Crystal & Space group & Method & Modulus of elasticity in shear [GPa] & Young's modulus E [GPa] \\
\hline
Ti$_3$NbAl$_2$ intermetallic & P$\bar{3}$m1, #164 & GGA-PBEsol & 64 & 165 \\
PtCrO4 & Cmmm & r2SCAN meta-GGA & 101 & 267 \\
Mg$_3$IrO$_6$ (magnesium iridium oxide) & R$\bar{3}$, #148 & r2SCAN meta-GGA & 70 & 180 \\
YRhGa & Pnma & GGA-PBEsol & 32 & 89 \\
delafossite AgScO2 & R-3m & r2SCAN meta-GGA & 40 & 109 \\
Li$_2$Mn$_3$O$_8$Si$_2$ & P1, #1 & r2SCAN+U & 29 & 77 \\
FKO$_6$Te$_3$ & R$\bar{3}$, #148 & r2SCAN meta-GGA & 16 & 42 \\
BaFe$_2$P$_2$ (barium iron phosphide) & I4/mmm, #139 & r2SCAN meta-GGA & 46 & 111 \\